| Compound | Symmetry | System | Theory | Remark | Vacancy–solute binding energy, positive for attraction [eV] |
|---|---|---|---|---|---|
| titanium(IV) carbide | Fm-3m | vacancy-assisted Sn migration, substitutional on the C site, paired with V_C | PBEsol on r2SCAN geometries | not checked against measurements | 0.09 |
| titanium monosilicide | Pnma | vacancy-assisted Pt migration, Si-site substitution plus Si vacancy, b < c < a cell convention | r2SCAN | not checked against measurements | 0.31 |
| vanadium(III) nitride | P-6m2 | vacancy-assisted Ga migration, substitutional on the N site, paired with V_N | RPBE on r2SCAN geometries | not checked against measurements; a structure wasn't relaxed in its final electronic state | 0.50 |
| trimolybdenum silicide | Pm-3n | vacancy-assisted Au migration, substitutional on the Mo site, paired with V_Mo | PBEsol on r2SCAN geometries | not checked against measurements | 1.72 |
| intermetallic RuTi | Pm-3m | vacancy-assisted Zr migration, initial configuration Zr on Ru site plus V(Ru), ground-state pair has Zr shifted to the Ti site | r2SCAN | not checked against measurements; a structure wasn't relaxed in its final electronic state; may not be converged with the cell's size; the host rearranges differently round the pair and the lone vacancy | 0.90 |
| tantalum disilicide | P6_222 | vacancy-assisted Nb migration, substitutional on the Ta site, paired with V_Ta | optB86b-vdW on r2SCAN geometries | not checked against measurements | 0.00 |
| zirconium(III) nitride | Fm-3m | vacancy-assisted Fe migration, substitutional on the N site, paired with V_N | r2SCAN | not checked against measurements | 0.02 |
| tantalum aluminum carbide Ta2AlC | P6_3/mmc | vacancy-assisted Si migration, substitutional on the Al site, paired with V_Al | optB86b-vdW on r2SCAN geometries | not checked against measurements | 0.18 |
| dinickel silicide | Pnma | vacancy-assisted Pd migration, at a Ni lattice site with a paired Ni vacancy, cell axes ordered b < a < c | r2SCAN | not checked against measurements | 0.18 |
| ScAl | Pm-3m | Bi migration by the vacancy mechanism, starting from Bi on Sc's site and a vacancy of Sc, whose lowest pair has Bi moved to Al's site | optB86b-vdW on r2SCAN geometries | not checked against measurements; may not be converged with the cell's size; the host rearranges differently round the pair and the lone vacancy | 0.60 |
| pentatitanium trisilicide | P6_3/mcm | vacancy-assisted Cr migration, substitutional on the Ti site, paired with V_Ti | RPBE on r2SCAN geometries | not checked against measurements | 0.03 |
| trinickel silicide | Pm-3m | vacancy-assisted La migration, substitutional on the Ni site, paired with V_Ni | r2SCAN | not checked against measurements; the host rearranges differently round the pair and the lone vacancy; in the lowest pair an atom of Si has filled the Ni vacancy and left its own site empty | 2.56 |
| RhSi | Pnma | Nb migration by the vacancy mechanism, on Rh's site, paired with a vacancy of Rh, axes b < a < c | r2SCAN | not checked against measurements; may not be converged with the cell's size | 0.32 |
| Mo3Al | Pm-3n | Ga migration by the vacancy mechanism, starting from Ga on Mo's site and a vacancy of Mo, whose lowest pair has Ga moved to Al's site | r2SCAN | not checked against measurements; the host rearranges differently round the pair and the lone vacancy | 1.13 |
| tungsten monocarbide | P-6m2 | vacancy-assisted Os migration, substitutional on the W site, paired with V_W | RPBE on r2SCAN geometries | not checked against measurements | 0.36 |
| tungsten silicide | I4/mmm | vacancy-assisted Zr migration, substitutional on the W site, paired with V_W | RPBE on r2SCAN geometries | not checked against measurements; may not be converged with the cell's size | 0.07 |
| CoSi2 | Fm-3m | In migration by the vacancy mechanism, on Si's site, paired with a vacancy of Si | PBEsol on r2SCAN geometries | not checked against measurements; may not be converged with the cell's size; the host rearranges differently round the pair and the lone vacancy | 0.68 |
| tantalum(III) nitride | P-62m | vacancy-assisted vanadium migration, substitutional on the Ta site, paired with V_Ta | optB86b-vdW on r2SCAN geometries | not checked against measurements; may not be converged with the cell's size | -0.01 |
| titanium aluminum carbide Ti2AlC | P6_3/mmc | vacancy-assisted Pd migration, substitutional on the Al site, paired with V_Al | PBEsol on r2SCAN geometries | not checked against measurements | 0.18 |
| ruthenium monosilicide | Pm-3m | vacancy-assisted Y migration, substitutional on the Si site, paired with V_Si | PBEsol on r2SCAN geometries | not checked against measurements | -0.01 |
| columbium carbide | Fm-3m | vacancy-assisted Cd migration, substitutional on the C site, paired with V_C | optB86b-vdW on r2SCAN geometries | not checked against measurements | 0.00 |
| tantalum heminitride | P-31m | vacancy-assisted Zn migration, substitutional on the Ta site, paired with V_Ta | optB86b-vdW on r2SCAN geometries | not checked against measurements | 0.23 |
| TiB2 | P6/mmm | V migration by the vacancy mechanism, on Ti's site, paired with a vacancy of Ti | r2SCAN | not checked against measurements; may not be converged with the cell's size | 0.25 |
| Ru2Al3 | I4/mmm | Rh migration by the vacancy mechanism, starting from Rh on Al's site and a vacancy of Al, whose lowest pair has Rh moved to Ru's site | optB86b-vdW on r2SCAN geometries | not checked against measurements; the host rearranges differently round the pair and the lone vacancy | 0.69 |
| titanium(III) nitride | Fm-3m | vacancy-assisted Be migration, substitutional on the Ti site, paired with V_Ti | RPBE on r2SCAN geometries | not checked against measurements | 0.10 |
| intermetallic IrAl | Pm-3m | vacancy-assisted W migration, substitutional on the Ir site, paired with V_Ir | PBEsol on r2SCAN geometries | not checked against measurements; may not be converged with the cell's size; a structure wasn't relaxed in its final electronic state | -0.30 |
| hafnium diboride | P6/mmm | vacancy-assisted Pt migration, substitutional on the Hf site, paired with V_Hf | optB86b-vdW on r2SCAN geometries | not checked against measurements; may not be converged with the cell's size | 0.50 |
| RuAl | Pm-3m | Au migration by the vacancy mechanism, starting from Au on Al's site and a vacancy of Al, whose lowest pair has Au moved to Ru's site | RPBE on r2SCAN geometries | not checked against measurements; a structure wasn't relaxed in its final electronic state; the lowest pair isn't fully relaxed; a lower, disordered structure isn't counted; the vacancy wasn't relaxed in its final electronic state | 0.45 |
| hafnium(III) nitride | Fm-3m | vacancy-assisted Cd migration, substitutional on the N site, paired with V_N | r2SCAN | not checked against measurements | 0.27 |
| titanium disilicide | Fddd | vacancy-assisted Ir migration, from substitutional Ir on the Si sublattice plus an Si vacancy, the most stable pair having Ir on an Ti site, lattice parameters a < b < c | optB86b-vdW on r2SCAN geometries | not checked against measurements; the host rearranges differently round the pair and the lone vacancy | 1.17 |
| intermetallic Ni2Al3 | P-3m1 | vacancy-assisted Ag migration, substitutional on the Al site, paired with V_Al | r2SCAN | not checked against measurements; the host rearranges differently round the pair and the lone vacancy; in the lowest pair an atom of Ni has filled the Al vacancy and left its own site empty | 0.20 |
| AuAl2 | Fm-3m | In migration by the vacancy mechanism, on Al's site, paired with a vacancy of Al | r2SCAN | not checked against measurements | 0.19 |